Computed values

[PET-OMat-S (machine-learned potential)] tetragonal MgHf12Al3 (P4/mmm), neutral Mg-on-Al antisite (site 1 of 2), 32-atom cell, from the pure elements: defect formation energy = 1.24 eV
[HSE12s] trigonal IrCo4Ni3 (P3m1) (remark: doubtful: the run may have ended in a false, metastable or unconverged electronic or spin state): DOS within ~0.2 eV of E_F = 0.327 states/eV per atom, spin polarization ratio near the Fermi energy = -33.61 %, largest local spin magnetic moment μ_spin = 2.264 μ_B
[rVV10] HfZrNbS6 (P312): compression modulus = 42 GPa
[r2SCAN] cubic CuSnSb (F-43m), (110) face, 9.1 Å film: surface energy γ = 0.46 J/m2
[r2SCAN] tetragonal Na2TlPO4 (I-42m), O-site F, 1 in 16 (remark: doubtful): energy of substitution = 1.75 eV
[PET-MAD-S 1.6 (machine-learned potential)] tetragonal Nb5Ir4Rh (P4/mmm): lowest optical-branch frequency at the BZ center (negative for an imaginary mode) = 39.77 cm⁻¹
[r2SCAN] monoclinic ZnHgSe2 (Cm): E_f = -0.53 eV/atom
[vdW-DF-C09] orthorhombic YWO4 (Cmmm), neutral vacant O site (3-fold site), 24-atom cell: DOS within ~0.4 eV of E_F = 0.317 states/eV per atom
[GAM] rhombohedral FeCo4Ni3 (R3m), (11-20) face, 6.1 Å film: net magnetization = 1.53 Bohr magnetons per atom
[r2SCAN] Pb2HgSnSe4 (P2/m): volume per atom = 27.4 Å³ per atom
[SCAN] monoclinic Fe2As2SbP (C2/m) (remark: doubtful: it includes the strain energy of another functional's geometry): formation energy referenced to the P2/m phases of FeAsP and FeAsSb = -10.58 meV per atom
[PET-MAD-S 1.6 (machine-learned potential)] In5N3P2 (Cm), Pb substituting for In (site 3 of 5), 1 in 15: energy of substitution = 1.32 eV
[r2SCAN] orthorhombic Cr2WMoC4 (Pmm2), Cr-site Co (site 2 of 2), 1 in 8: energy of substitution = 1.70 eV
[r2SCAN] β-KP2SbSe6, K-site Ba, 1 in 4: energy of substitution = -1.48 eV
[r²SCAN+rVV10] tetragonal Ti4Ru2NiAl9 (P4mm), Ti-site Hf (site 4 of 4), 1 in 8: DOS within ~0.4 eV of E_F = 0.614 states/eV per atom
[r2SCAN] K2SiH6 (P-3m1), (11-20) surface, 5.3 Å film: conduction band minimum below the vacuum level = 1.70 eV